Calculated properties

## amorphous Ga-Zn oxide (Ga:Zn = 5:1), Ga atom (neighbours O at 1.79, 1.82, 1.89 and 1.90 Å; nearest metal Ga at 2.89 Å; 4.72 Å from the defect) at an O vacancy (charge +1; the missing O was bonded to 3 Ga; nearest metals Ga at 1.6 Å, Ga at 2.7 Å, Ga at 2.8 Å, Ga at 3.1 Å and Ga at 3.4 Å)
LAK on r2SCAN geometries results
remark: not checked against measurements; a learned potential made the glass; the isotropic part lacks core polarization; this form is never the stable one in HSE06
⁶⁹Ga isotropic HFC constant: 21.9 MHz
smallest-magnitude principal value of the ⁶⁹Ga hyperfine tensor: 21.0 MHz
intermediate-magnitude ⁶⁹Ga A-tensor principal component: 21.2 MHz
⁶⁹Ga HFC tensor principal value of greatest magnitude: 23.5 MHz

## amorphous Ga2O3, Ga atom (neighbours O at 1.85, 1.88, 1.92 and 2.22 Å; nearest metal Ga at 3.00 Å; 1.54 Å from the defect) with the most spin in its sphere at an O vacancy (charge +1; the missing O was bonded to 3 Ga; nearest metals Ga at 1.5 Å, Ga at 1.8 Å, Ga at 2.3 Å, Ga at 3.2 Å and Ga at 3.3 Å)
DFT-r2SCAN results
remark: not checked against measurements; a learned potential made the glass; this method's Ga and In couplings were 30 to 70% too small in two measured radicals; the isotropic part lacks core polarization; this form is never the stable one in HSE06
⁶⁹Ga isotropic HFC constant: 1148 MHz
smallest-magnitude principal value of the ⁶⁹Ga hyperfine tensor: 1097 MHz
intermediate-magnitude ⁶⁹Ga A-tensor principal component: 1100 MHz
⁶⁹Ga HFC tensor principal value of greatest magnitude: 1247 MHz

## amorphous In-Ga-Zn oxide (In:Ga:Zn = 2:3:1), Ga atom (neighbours O at 1.83, 1.84 and 1.87 Å; nearest metal In at 2.95 Å; 1.89 Å from the defect) with the most spin in its sphere at an O vacancy holding one H (charge 0; as H on metal; the missing O was bonded to 1 In and 2 Ga; nearest metals Ga at 1.9 Å, In at 1.9 Å, Ga at 2.1 Å, Ga at 3.1 Å and Ga at 3.6 Å)
DFT-r2SCAN results
remark: not checked against measurements; a learned potential made the glass; this method's Ga and In couplings were 30 to 70% too small in two measured radicals; the isotropic part lacks core polarization; this form is never the stable one in HSE06
⁶⁹Ga isotropic HFC constant: 1740 MHz
smallest-magnitude principal value of the ⁶⁹Ga hyperfine tensor: 1680 MHz
intermediate-magnitude ⁶⁹Ga A-tensor principal component: 1681 MHz
⁶⁹Ga HFC tensor principal value of greatest magnitude: 1859 MHz

## a-Ga-Zn-O (cation ratio Ga:Zn = 1:2), Ga atom (neighbours O at 1.87, 1.93, 1.97, 2.00 and 2.02 Å; nearest metal Ga at 2.80 Å; 5.02 Å from the defect) at an O vacancy (charge +1; the missing O was bonded to 4 Zn; nearest metals Zn at 1.7 Å, Zn at 1.7 Å, Zn at 2.2 Å, Zn at 3.2 Å and Zn at 3.3 Å)
LAK on r2SCAN geometries results
remark: not checked against measurements; a learned potential made the glass; the structure isn't a minimum in HSE06; the isotropic part lacks core polarization; this form is never the stable one in HSE06
⁶⁹Ga isotropic HFC constant: 43.6 MHz
smallest-magnitude principal value of the ⁶⁹Ga hyperfine tensor: 41.1 MHz
intermediate-magnitude ⁶⁹Ga A-tensor principal component: 41.5 MHz
⁶⁹Ga HFC tensor principal value of greatest magnitude: 48.1 MHz

## amorphous In-Ga oxide (In:Ga = 1:5), metal with the most spin at an O vacancy (charge +1)
LAK on r2SCAN geometries results
remark: not checked against measurements; a learned potential made the glass; the isotropic part lacks core polarization; such forms are almost never the stable ones; some sites may ionize in a larger cell; some sites aren't minima in HSE06
isotropic ⁶⁹Ga hyperfine coupling (mean over 21 sites where that is Ga): 2146 MHz
isotropic ⁶⁹Ga hyperfine coupling (lowest of 21 sites where that is Ga): 1114 MHz
isotropic ⁶⁹Ga hyperfine coupling (highest of 21 sites where that is Ga): 4158 MHz
scatter (1σ) of the isotropic ⁶⁹Ga hyperfine coupling (over 21 sites where that is Ga): 862 MHz
isotropic ⁶⁹Ga hyperfine coupling (mean over the 18 sites where it's bonded to 3 O): 2230 MHz
isotropic ⁶⁹Ga hyperfine coupling (mean over the 3 sites where it's bonded to 4 O): 1643 MHz

## amorphous InGaZnO_x (In/Ga/Zn molar ratio 1/4/1), Ga atom (neighbours O at 1.83, 1.86, 1.88 and 1.90 Å; nearest metal Zn at 2.84 Å; 4.01 Å from the defect) at an O vacancy (charge +1; the missing O was bonded to 3 Ga; nearest metals Ga at 1.6 Å, Ga at 1.8 Å, Ga at 2.4 Å, Ga at 3.6 Å and Ga at 3.7 Å)
HSE06 on r2SCAN geometries results
remark: not checked against measurements; a learned potential made the glass; this method's Ga and In couplings were 30 to 70% too small in two measured radicals; the isotropic part lacks core polarization; this form is never the stable one in HSE06
⁶⁹Ga isotropic HFC constant: 57.6 MHz
smallest-magnitude principal value of the ⁶⁹Ga hyperfine tensor: 53.2 MHz
intermediate-magnitude ⁶⁹Ga A-tensor principal component: 53.5 MHz
⁶⁹Ga HFC tensor principal value of greatest magnitude: 66.0 MHz

## amorphous InGaZnO_x (In/Ga/Zn molar ratio 1/3/6), Ga atom (neighbours O at 1.80, 1.85, 1.85 and 1.88 Å; nearest metal Zn at 2.94 Å; 2.54 Å from the defect) at interstitial H (charge 0; as H on metal; nearest metals Zn at 1.7 Å, Zn at 1.7 Å, Ga at 2.5 Å, Zn at 2.9 Å and In at 3.4 Å)
DFT-r2SCAN results
remark: a learned potential made the glass; the structure isn't a minimum in HSE06; this method's Ga and In couplings were 30 to 70% too small in two measured radicals; the isotropic part lacks core polarization; this form is never the stable one in HSE06
⁶⁹Ga isotropic HFC constant: -28.3 MHz
smallest-magnitude principal value of the ⁶⁹Ga hyperfine tensor: -27.7 MHz
intermediate-magnitude ⁶⁹Ga A-tensor principal component: -28.3 MHz
⁶⁹Ga HFC tensor principal value of greatest magnitude: -28.8 MHz

## a-InGaZnO₄ (low density, 4.75 g/cc), Ga atom (neighbours O at 1.79, 1.83 and 1.85 Å; nearest metal Ga at 2.90 Å; 1.86 Å from the defect) at an O vacancy (charge +1; the missing O was bonded to 2 Ga and 1 Zn; nearest metals Ga at 1.7 Å, Ga at 1.9 Å, Zn at 2.3 Å, Ga at 3.6 Å and In at 3.8 Å)
HSE06 on r2SCAN geometries results
remark: not checked against measurements; a learned potential made the glass; this method's Ga and In couplings were 30 to 70% too small in two measured radicals; the isotropic part lacks core polarization; this form is never the stable one in HSE06
⁶⁹Ga isotropic HFC constant: 639 MHz
smallest-magnitude principal value of the ⁶⁹Ga hyperfine tensor: 596 MHz
intermediate-magnitude ⁶⁹Ga A-tensor principal component: 598 MHz
⁶⁹Ga HFC tensor principal value of greatest magnitude: 723 MHz